Simulation summary

Crystal & Space group & Case & Theory & Remark & Specific surface energy [J/m^2] \\
\hline
(211) Ta$_2$MnB$_2$ surface & P4/mbm, No. 127 & - & r2SCAN+rVV10 & - & 3.62 \\
(11$\bar{2}$0) ZrFe$_3$ surface & R$\bar{3}$m, No. 166 & - & r2SCAN meta-GGA & - & 2.42 \\
(211) MgIn$_2$S$_4$ surface & Fd$\bar{3}$m, No. 227 & - & r2SCAN+rVV10 & - & 0.76 \\
(20$\bar{2}$1) YRh$_6$P$_4$ surface & P$\bar{6}$, No. 174 & - & r2SCAN meta-GGA & - & 1.45 \\
(210) NaHgIn surface & Pnma, No. 62 & - & r2SCAN meta-GGA & - & 0.45 \\
(100) A15 V$_3$Pt surface & - & - & r2SCAN meta-GGA & - & 2.75 \\
(01$\bar{1}$8) InSbTe$_3$ surface & R3m, No. 160 & - & r2SCAN+rVV10 & - & 0.34 \\
In4SnSe4 & Pa-3 & (110) surface & r2SCAN meta-GGA & - & 0.55 \\
(011) HfFe$_2$Si$_2$ surface & Pbcm, No. 57 & - & r2SCAN meta-GGA & - & 1.85 \\
(10$\bar{1}$1) CdGeO$_3$ ilmenite surface & R$\bar{3}$, No. 148 & - & r2SCAN meta-GGA & - & 0.97 \\
(211) chalcopyrite AgAlS$_2$ surface & - & - & r2SCAN meta-GGA & - & 0.66 \\
(122) Mn$_3$Os$_{13}$ surface & Amm2, No. 38 & - & r2SCAN meta-GGA & - & 3.02 \\
In3AsTe6 & P-1 & (01-1) surface & r2SCAN+rVV10 & perhaps lowered by a distortion & 0.21 \\
(110) NbMoC surface & Fdd2, No. 43 & - & r2SCAN meta-GGA & - & 2.85 \\
(11$\bar{2}$0) MnCu$_4$In surface & P6$_3$mc, No. 186 & - & r2SCAN meta-GGA & - & 1.49 \\
(021) Ba$_7$In$_3$O$_2$ surface & Cmmm, No. 65 & - & r2SCAN meta-GGA & - & 0.50 \\
Cd2Ge2As3P & C2 & (11-1) surface & r2SCAN meta-GGA & - & 0.61 \\
(211) Rb$_2$BaO$_2$ surface & Pbcn, No. 60 & - & r2SCAN meta-GGA & - & 0.34 \\
(110) Mg$_2$PtO$_4$ surface & Imma, No. 74 & - & r2SCAN+rVV10 & - & 1.87 \\
(01$\bar{1}$2) Pt$_3$GaB surface & R32, No. 155 & - & r2SCAN meta-GGA & - & 1.26 \\
(110) Ag$_2$HgSiTe$_3$Se surface & Cm, No. 8 & - & r2SCAN+rVV10 & - & 0.36 \\
(113) HfMoAl$_6$ surface & P4/mmm, No. 123 & - & r2SCAN meta-GGA & - & 1.75 \\
(111) Hf$_2$GaSb$_3$ surface & P$\bar{4}$m2, No. 115 & - & r2SCAN meta-GGA & - & 1.04 \\
Sc3GaS & Pnma & (101) surface & r2SCAN meta-GGA & - & 1.14 \\
(001) TlLaTe$_4$ surface & P4/nbm, No. 125 & - & r2SCAN+rVV10 & may be polar & 0.45 \\
(10$\bar{1}$7) Pb$_4$GeTeS$_4$ surface & R3m, No. 160 & - & r2SCAN+rVV10 & - & 0.38 \\
(101) Cd$_2$SiO$_5$ surface & Imm2, No. 44 & - & r2SCAN meta-GGA & - & 0.60 \\
(111) Sr$_2$Ge surface & Fm$\bar{3}$m, No. 225 & - & r2SCAN meta-GGA & - & 0.44 \\
(103) Ca$_2$HgZnS$_4$ surface & I$\bar{4}$2m, No. 121 & - & r2SCAN meta-GGA & - & 0.45 \\
(012) Cs$_2$TeO$_4$ surface & Pnma, No. 62 & - & r2SCAN+rVV10 & - & 0.35 \\
(310) BaMn$_3$O$_6$ surface & C2/m, No. 12 & - & r2SCAN meta-GGA & - & 0.84 \\
CaIn2Bi & P4/nmm & (001) surface & r2SCAN+rVV10 & - & 0.33 \\